At the r2SCAN level, rhombohedral BaCuInPd [R3m] shows an unscreened Drude plasma energy of 4.99 eV, a lowest unscreened intraband plasma energy over electric-field directions of 2.41 eV, a first (lowest) plasmon energy of 9.08 eV, a plasmonic FOM (−Re ε/Im ε) at 633 nm of 0.43, an opaque-surface solar absorptance α_sol of 40 % and a luminous transmittance of a 10 nm thick film of 48 %. According to r²SCAN shifted to the HSE06 gap, ZrSb(PO4)3 [R3c] has a long-wavelength refractive index of 1.63, an optical permittivity ε_opt of 2.67, a refractive index n (λ = 589 nm) of 1.65, a zero-frequency electronic birefringence Δn(0) of 0.009, a birefringence (λ = 589 nm) of 0.010 and an Abbe's number of 50. At the r2SCAN level, HfTaP [Pnma] shows a mean Bader atomic volume of hafnium of 14.3 Å³, a mean Bader atomic volume of tantalum of 16.7 Å³ and a mean Bader atomic volume of phosphorus of 18.8 Å³. According to r2SCAN, orthorhombic Ba₃In₄Pd₄ [Immm] has a ΔHf of -0.7 eV/atom. At the r²SCAN+rVV10 level, Cs2Mn3Se4 [Ibam] shows a mh* (∥ a) of 2.3 mₑ, a hole effective mass along the b axis of 4.7 mₑ and a mh* along c of 14 mₑ. According to r2SCAN, Na3CeSn2S6 [C2/m] has a ρ × λ (worst axis) of 309 ×10⁻¹⁶ Ω m² and a current spin polarization of -65 %. At the r2SCAN level, orthorhombic Al₈Ir₂Rh [Immm] shows a CIE L* of 72, an a* value of 5, a yellowness (b*) of 1 and a CIELAB chroma C* of 5. According to r2SCAN, tetragonal AlGa₃Pd₄Sr₂ [P4̄m2] has a calculated energy band gap of 0.0 eV. At the r2SCAN level, cubic Ac₂O₆Se [Fm3̄m] shows an energy separation between the two highest valence bands of 0.00 eV. At the r2SCAN level, cubic Ru₃Sc₂Sn₅ [I4̄3m] shows a V/N of 20 Å3/atom. At the r²SCAN+rVV10 level, monoclinic AsSeTe₂Y₄ [P2/m] shows a width of the hyperbolic region of 0.52 eV and a mean interband ε″ (800–2500 nm) of 16. According to r²SCAN+U, monoclinic Li₄O₆TaV [C2] has a V/N of 9 Å3/atom. At the r2SCAN level, monoclinic Am₂O₆ScTa [P2₁/c] shows an electric field gradient Vzz at Sc of 0.51 ×10²¹ V/m², an electric field gradient asymmetry η at the scandium nucleus of 0.23, a Sc quadrupolar coupling constant CQ (absolute value) of 2.71 MHz, a highest ν_NQR(Sc) of 0.578 MHz, an electric field gradient Vzz at Ta of -4.24 ×10²¹ V/m² and an electric field gradient asymmetry η at the tantalum nucleus of 0.65. At the r2SCAN level, tetragonal Ge₂MgPt₇ [I4/mmm] shows a volume-normalized absorption cross section of a small nanosphere in water (400–700 nm) of 14 μm²/μm³ and a volume-normalized absorption cross section of a small nanosphere in water (700–1350 nm) of 3.9 μm²/μm³. According to r2SCAN, MgGeSiO5 [C2/c] has an electron effective mass mn* (density of states) of 0.39 mₑ, an effective density of states in the conduction band at 300 K of 6.2e+18 per cm³, a splitting between the lowest and second-lowest conduction bands of 1.78 eV, a hole effective mass of 3.0 mₑ, a hole DOS mass mdh of 8.5 mₑ and an effective density of states at the valence band edge at 300 K of 6.2e+20 per cm³. At the HSE06 level, orthorhombic CrN₃P [Amm2] shows a calculated energy band gap of 0.7 eV. According to r²SCAN shifted to the HSE06 gap, monoclinic O₄RhSb [P2₁/c] has a long-wavelength refractive index of 2.34, an optical permittivity ε_opt of 5.50, a refractive index n (λ = 589 nm) of 2.48, a zero-frequency electronic birefringence Δn(0) of 0.189, a birefringence (λ = 589 nm) of 0.203 and a photon energy hν at the 1 per micron onset of direct absorption of 2.55 eV. According to r2SCAN, orthorhombic FeY₃ [Cmcm] has an elastic modulus c44 of 24.2 GPa, an elastic modulus c55 of 31.5 GPa and an elastic modulus c66 of 36.1 GPa. According to r2SCAN, orthorhombic CuIrSr₃ [Pmmn] has a mean interband ε″ (800–2500 nm) of 24. At the r²SCAN+U level, rhombohedral Fe₃H₆O₁₄RbSe₂ [R3̄m] shows a calculated energy band gap of 2.2 eV. According to r2SCAN, orthorhombic B₂Co₅Zr [Immm] has an elastic modulus c11 of 284 GPa, an elastic modulus c12 of 176 GPa, an elastic modulus c13 of 222 GPa, an elastic modulus c22 of 302 GPa, an elastic modulus c23 of 103 GPa and an elastic modulus c33 of 348 GPa. At the r2SCAN level, orthorhombic Al₃Sn₂Y₃ [Cmcm] shows a ρ × λ (worst axis) of 40.5 ×10⁻¹⁶ Ω m². At the r2SCAN level, orthorhombic NbPTi [Pnma] shows a mean interband ε″ (800–2500 nm) of 37. According to r2SCAN, tetragonal Ge₄Pt₃RuSr₂ [P4̄m2] has a Drude plasma energy ħΩ_p of 3.91 eV, a root-mean-square Fermi velocity of 5.26 ×10⁵ m/s, an electrical resistivity times electron MFP of 18.2 ×10⁻¹⁶ Ω m², a minimum plasma energy ħω_p of 2.66 eV, a ħω_p (max) of 4.41 eV and a figure of merit ρλ along the optimal transport axis of 14.3 ×10⁻¹⁶ Ω m².